We ran r2SCAN on r2SCAN+rVV10 geometries on intact adsorbed Hf(OMe)4 on clean TiN(100) (surface concentration Γ = 0.86 nm⁻²) and found that its work function Φ of the adsorbate/substrate system is 2.13 eV.
When fcc Cu(110) with 8.3 O atoms per nm², deposited at random and annealed (mean of 2 samples, 108 Å² surface cell) is calculated with PBEsol + Boltzmann transport (remark: the same calculation in r2SCAN missed its lab check), the diffuse scattering fraction 1 - p (0 for specular scattering) is 0.425, the direction-averaged (ρ − ρ_bulk)·d per surface of a thick film is 5.57 μΩ cm nm, the (ρ_film − ρ_0)·t/2 for a thick film with two identical surfaces, j ∥ [1-10] is 5.05 μΩ cm nm and the (ρ_film − ρ_0)·t/2 for a thick film with two identical surfaces, j ∥ [001] is 6.09 μΩ cm nm.
We ran DFT (LDA) on B-doped wurtzite Al0.67Sc0.33N with B on 16.7% of cation sites ((0001) layer biaxially strained by +1%, one Al24Sc16B8N48 quasirandom cell, no configurational averaging) (remark: the same calculation in r2SCAN+rVV10 missed its lab check) and found that its basal-plane high-frequency permittivity ε_∞,11, 3 ∥ c is 5.79 and its high-frequency relative permittivity ε_∞ along c is 5.97.
When the gas-phase reaction GaCpCl2 → GaCpCl + Cl is calculated with a collision-limit estimate on ωB97M(2)//PBE0-D3(BJ) (remark: not checked against measurements), the log10 of an upper bound on the high-pressure rate constant in s⁻¹ at 200 °C is -27.2, the log10 of an upper bound on the high-pressure rate constant in s⁻¹ at 300 °C is -19.4 and the log10 of an upper bound on the high-pressure rate constant in s⁻¹ at 400 °C is -14.0.
When interstitial N in β-Ga2O3 [C2/m] (charge 0, spin 1/2, about C1 symmetry, nucleus: Ga with 6 O at 1.90 to 2.07 Å, 2.72 Å from the atom with the most spin) is calculated with PBEsol on HSE06 geometries, the nuclear quadrupole coupling constant (NQCC) of gallium-69 is -12.4 MHz and the Voronoi spin population of the atom is 0.014 electrons.
When CaAu [Cmcm] (r²SCAN geometry, a < c < b setting) is calculated with r2SCAN+SOC, the G/A (ballistic) across (111) is 0.552 ×10¹⁵ S/m².
We ran LAK on r2SCAN geometries on an O atom (bonded to 2 Ga and 2 Zn at 1.91 to 2.10 Å) in a-InGaZnO4 (low density, 4.75 g/cc) (melt-quench model no. 5, without defects) (remark: such values missed their lab check; a learned potential made the glass) and found that its ¹⁷O QCC (C_Q) is -2.85 MHz.
We ran PBEsol on r2SCAN+rVV10 geometries on a Pca2_1 Hf0.5Zr0.5O2 (100) slab in vacuum (6 cation layers) (polar axis c, Hf and Zr in alternate planes, 1×2 cell, bare, doped with 1 La for Hf and 1 interstitial H per 51 Å² cell, dopants in the outermost cation layer at the face with the lower vacuum level before doping) (remark: the same calculation in r2SCAN+rVV10 missed its lab check; the doped film is only metastable) and found that its E_seg vs. slab center (negative favors segregation) is -2.341 eV per La.
We ran r2SCAN+rVV10 on the reaction O-[C3H9Si]* + MoCp2H2 → O-MoH(C5H5)2* + [C3H9Si]H (MoCp2H2 = bis(cyclopentadienyl)dihydridomolybdenum) at a full inhibitor layer of (dimethylamino)trimethylsilane (bound by SiMe3(NMe2) + H* → SiC3H9* + C2H7N; 2.7 per nm²), less one molecule per cell, on amorphous Al2O3 with 7.2×10¹⁴ OH/cm² (1.11 nm² periodic slab model) (remark: not checked against measurements; one patch of a glass that a learned potential made; the slab has a lower form) and found that its E(adsorbed products) − E(separated reactants) is 1.54 eV and its ΔE_r for non-interacting reactants going to non-interacting products is 1.47 eV.
When NiAs-type PtPb (orientation-averaged, single crystal, diffuse surface scattering (p = 0)) is calculated with r2SCAN+SOC + a Boltzmann size-effect model (remark: not checked against measurements; its bulk resistivity comes from a calculation that missed its lab check), the electrical resistivity as a 5 nm thin film at 295 K is 36.3 micro-ohm cm, the electrical resistivity as a 10 nm thin film at 295 K is 29.7 micro-ohm cm, the electrical resistivity as a 20 nm thin film at 295 K is 26.4 micro-ohm cm and the electrical resistivity as a 50 nm thin film at 295 K is 24.6 micro-ohm cm.
We ran ωB97M-V/SMD//B3LYP-D4 with no outer waters on Cl⁻ coordination to aqueous [TiCl5(H2O)]⁻ that releases H2O and forms [TiCl6]²⁻ (remark: this method missed its lab check; the method's mean absolute error on like measurements is 8.1 log units) and found that its log10 of the stability constant at 25 °C is 2.0 and its standard-state reaction Gibbs free energy (25 °C) is -11.7 kJ mol⁻¹.
When the dissociation of CClI into CCl and I in the gas phase is calculated with ωB97M-V//ωB97X-D3(BJ) (remark: not checked against measurements), the D_0 is 1.83 eV.
When the CO⁺ + FeF + 2e⁻ fragmentation channel of gas-phase FeF(CO) under electron impact is calculated with CCSD(T)//ωB97X-D3(BJ) (remark: not checked against measurements; a ground state's spin is unsure), the thermochemical reaction threshold ΔE(0 K) is 15.21 eV.
We ran RPBE//r2SCAN+rVV10 on the etch step (*N)2(*NH)SiF + NH3(g) → (*N)2SiF(NH2)···*NH2 (NH3 adding across the Si-N back bond (to *NH)) on β-Si3N4(0001) with 6.0 × 10¹⁴ NH2/cm² and 6.0 × 10¹⁴ NH/cm² (lateral cell size: 1.50 nm²) (remark: not checked against measurements) and found that its adsorption energy E_ads before reaction (negative = exothermic) is -0.08 eV and its product energy relative to the separated reactants is 2.01 eV.
When wurtzite GaN with Zn on 16.7% of the cation sites and Hf on 16.7% of the cation sites ((0001) film at +2% biaxial strain, one quasi-random Ga32Zn8Hf8N48 cell) is calculated with r2SCAN+rVV10 (remark: not checked against measurements), the ε_11^S (static, ⊥ c) is 11.30 and the static dielectric constant parallel to c at constant strain, ε_∥^S is 15.09.
We ran DFT-PBEsol on the band of the antisymmetric Si-H stretch of SiH2 bonded to Cl and Sn (one mode per cell) at the reacting site after the step SiH2Cl2(g) → SiH2Cl* + Cl* (at the two atoms of one dimer (bare Si and bare Sn)) on Si(001)-2×1 with adsorbed H on all spectator sites (slab model with a cell area of 2.4 nm²) (remark: the product may have lower forms) and found that its harm. freq. is 2154 1/cm.
When a short-circuited metal-ferroelectric-metal capacitor of P4mm PbZr0.5Ti0.5O3(001) with SrO-terminated SrNbO3(001) as the metal (17 cation planes thick, ending in (Zr,Ti)O2, ordered alloy, cubic perovskite SrNbO3 strained to fit the film, abrupt single-domain model, planes counted from the interface that the polarization points away from) is calculated with r2SCAN+rVV10 (remark: not checked against measurements), the Bader charge averaged over the cations in cation plane 13 is 2.44 e, the Bader charge averaged over the cations in cation plane 14 is 1.38 e, the Bader charge averaged over the cations in cation plane 15 is 2.41 e, the Bader charge averaged over the cations in cation plane 16 is 1.34 e and the Bader charge averaged over the cations in cation plane 17 is 2.36 e.
When the second transition state in the aqueous cleavage of the Si-Cl bond of SiCl(OH)2-Cl by HF2⁻ (3 further explicit waters, etchant at 1 mol/L, associative path; at this point: Si-Cl breaks) is calculated with ωB97M-V/SMD//B3LYP-D4, the Wiberg bond order (WBO) of the silicon–chlorine bond to the leaving group is 0.31, the IAO charge on the central Si atom is 1.76 e and the q_IAO(leaving Cl) is -0.67 e.
When MoCl5 adsorbed on Cl-precovered Mo(110) with 8.0 Cl atoms per nm² (periodic surface cell of 1.12 square nanometres) is calculated with optB88-vdW//rev-vdW-DF2 (remark: the same calculation in rev-vdW-DF2 missed its lab check on clean surfaces; the layer rearranges into a higher form than its reference, and a lower one may exist; an adsorbed state may be short-lived; it may split as it lands; it binds differently on the clean surface), the ΔE_ads relative to the clean surface (positive = weaker adsorption) is 4.97 eV.
When a-In-Ga-O (In:Ga = 1:2) containing an H_i defect (180-atom model no. 4, E_F = E_CBM, chemical potential from ½H2) is calculated with DFT (r2SCAN) (remark: a learned potential made the glass; not checked against measurements), the formation energy at the most stable site in charge state +1 is -1.19 eV and the formation energy at the most stable site in charge state -1 (hydride only at charge -1) is 0.74 eV.
When a slab model of the orthorhombic Pbcn HfO2 (001) surface (free-standing, 6 cation layers) (H2O adsorbed on both surfaces at 1 per 28 Å² each, indexed to lattice parameters 4.9, 5.7 and 5.2 Å) is calculated with r2SCAN+rVV10 (remark: this method missed its lab check), the surface formation energy (mean of both faces, relative to the crystal and free H2O at 0 K) is 0.9 J m-2 and the adsorption energy per H2O relative to the bare film (negative if favorable) is -1.957 eV.
We ran HSE06 on r2SCAN geometries on an O atom (bonded to 1 In, 1 Ga and 2 Zn; 3.45 Å from the defect) at interstitial H (charge -1; as H on metal; nearest metals Ga at 1.7 Å, Zn at 1.7 Å, Ga at 2.5 Å, Zn at 2.7 Å and Ga at 3.0 Å) in amorphous In-Ga-Zn oxide (In:Ga:Zn = 1:2:1) (remark: such values missed their lab check; a learned potential made the glass; usually not the lowest form at this charge; includes a lasting rearrangement of the glass) and found that its ¹⁷O QCC (C_Q) is -4.10 MHz.
When the gas-phase dissociative ionization e⁻ + SnMeCl2 → SnMeCl⁺ + Cl + 2 e⁻ is calculated with B2GP-PLYP-D3(BJ)//ωB97X-D3(BJ) (remark: not checked against measurements), the thermochemical reaction threshold ΔE(0 K) is 10.96 eV.
We ran r2SCAN+rVV10//PBE0-D3(BJ) on the gas-phase reaction HCHO → CO + H2 (remark: not checked against measurements) and found that its enthalpy of reaction at 298 K is 21.4 kJ mol⁻¹.